* Cu3GeO4 (space group Pmn21): r2SCAN shear modulus G 26 GPa, Young's modulus 71 GPa
* CeHf2N4 (cerium hafnium nitride) (space group Cmcm): r2SCAN shear modulus G 122 GPa, Young's modulus 309 GPa
* Hg4CdSe4S (space group I-4m2): r2SCAN+rVV10 shear modulus G 13 GPa, Young's modulus 35 GPa
* YTiNi intermetallic (space group P4/nmm): r2SCAN shear modulus G 34 GPa, Young's modulus 91 GPa
* Mg2PtCu3 (space group R-3m): r2SCAN shear modulus G 57 GPa, Young's modulus 148 GPa
* CdIn2SnN4 (cadmium indium tin nitride) (space group I-42m): r2SCAN shear modulus G 52 GPa, Young's modulus 139 GPa
* ScNiAl2 (space group Cmcm): r2SCAN shear modulus G 73 GPa, Young's modulus 180 GPa
* PrAg2Al3 (space group P6/mmm): r2SCAN shear modulus G 57 GPa, Young's modulus 142 GPa
* GdInO3 (space group P63cm): r2SCAN shear modulus G 62 GPa, Young's modulus 163 GPa
* Sc5SiTe5 (space group Cm): r2SCAN shear modulus G 37 GPa, Young's modulus 90 GPa
* NdSmTe3 (neodymium samarium telluride) (space group Pnma): r2SCAN+rVV10 shear modulus G 30 GPa, Young's modulus 77 GPa
* Nb2Ni7 (space group C2/m): r2SCAN shear modulus G 92 GPa, Young's modulus 243 GPa
* cubic perovskite KPaO3: r2SCAN shear modulus G 68 GPa, Young's modulus 176 GPa
* ErPt7 intermetallic (space group Fm-3m): r2SCAN shear modulus G 63 GPa, Young's modulus 172 GPa
* ScPt6Sb (scandium platinum antimonide) (space group P4/mmm): r2SCAN+rVV10 shear modulus G 68 GPa, Young's modulus 186 GPa
* Ti6ZnGa intermetallic (space group P-6m2): r2SCAN shear modulus G 53 GPa, Young's modulus 136 GPa